IrCu3Al8 [C222], -3% biaxial strain in the (010) plane by r²SCAN → density of states within about 0.4 eV of the Fermi level 0.321 states/eV per atom, mean in-plane stress, positive in tension -8.057 GPa
Co3NiSi8 [Pm-3m], at 4 GPa by AM05 → density of states within about 0.4 eV of the Fermi level 0.284 states/eV per atom